DFT results

Q: What does PBE give for orthorhombic Ga₇P₆As (Imm2) (-2% uniaxial strain along [100])?
A: The first-shell Ga bond distance (max.) is 2.468 Å and the average strain perpendicular to the loading direction is 0.425 %.

Task: estimate the PBE result for orthorhombic GaTaO₄ (gallium tantalate) (Cmc2₁) (+2% biaxial strain in the (010) plane).
Answer: first-shell Ga bond distance (max.) 2.047 Å and lattice strain perpendicular to the (010) planes -1.893 %

Task: estimate the PBEsol result for monoclinic GaAlNP (Cm) (-2% biaxial strain in the (010) plane).
Answer: first-shell Ga bond distance (max.) 2.247 Å and lattice strain perpendicular to the (010) planes 1.383 %

Task: estimate the PBEsol result for monoclinic In₂GaPAs₂ (Cm) (+2% biaxial strain in the (001) plane).
Answer: first-shell Ga bond distance (max.) 2.506 Å and lattice strain perpendicular to the (001) planes -1.679 %

Q: What does PBEsol give for Na2CoGaO4 (C2/m) (+0.8% uniaxial strain along [010])?
A: The first-shell Ga bond distance (max.) is 2.012 Å and the average strain perpendicular to the loading direction is -0.175 %.

Q: What does PBE give for monoclinic Mg₂ScGa₃O₈ (Cm) (+0.75% biaxial strain in the (001) plane)?
A: The first-shell Ga bond distance (max.) is 2.137 Å and the lattice strain perpendicular to the (001) planes is -0.807 %.

Q: What does PBE give for monoclinic Mg₂GaAl₃O₈ (C2/m) (-0.8% biaxial strain in the (100) plane)?
A: The first-shell Ga bond distance (max.) is 2.031 Å and the lattice strain perpendicular to the (100) planes is 0.721 %.

Task: estimate the PBEsol result for orthorhombic GaAl₂As₃ (Imm2) (-3.6% uniaxial strain along [100]).
Answer: first-shell Ga bond distance (max.) 2.463 Å and average strain perpendicular to the loading direction 0.896 %

Q: What does r2SCAN give for monoclinic Ga₅AlAs₆ (Cm) (-1% biaxial strain in the (001) plane)?
A: The first-shell Ga bond distance (max.) is 2.453 Å and the lattice strain perpendicular to the (001) planes is 0.684 %.

Q: What does r2SCAN give for InGaSe2 (I222) (+3.6% biaxial strain in the (001) plane)?
A: The first-shell Ga bond distance (max.) is 3.457 Å and the lattice strain perpendicular to the (001) planes is -2.583 %.

Task: estimate the r2SCAN result for GaAl7P8 (Pm) (+1% uniaxial strain along [010]).
Answer: first-shell Ga bond distance (max.) 2.377 Å and average strain perpendicular to the loading direction -0.243 %

Q: What does PBEsol give for orthorhombic ordered Ga₀.₈Al₀.₂As (Imm2) (-1.5% uniaxial strain along [100])?
A: The first-shell Ga bond distance (max.) is 2.466 Å and the average strain perpendicular to the loading direction is 0.366 %.

Task: estimate the PBE result for monoclinic InGaPSb (Pm) (+1.5% biaxial strain in the (001) plane).
Answer: first-shell Ga bond distance (max.) 2.730 Å and lattice strain perpendicular to the (001) planes -1.007 %

Q: What does PBEsol give for orthorhombic ZnGaAlO₄ (Imma) (+1.2% biaxial strain in the (001) plane)?
A: The first-shell Ga bond distance (max.) is 1.995 Å and the lattice strain perpendicular to the (001) planes is -1.342 %.

Task: estimate the r2SCAN result for monoclinic GaAl₆P₇ (Cm) (-2% biaxial strain in the (010) plane).
Answer: first-shell Ga bond distance (max.) 2.360 Å and lattice strain perpendicular to the (010) planes 1.291 %

Q: What does PBEsol give for monoclinic Tl₂Ga₂SbBi₃ (Pm) (-3.6% biaxial strain in the (001) plane)?
A: The first-shell Ga bond distance (max.) is 3.131 Å.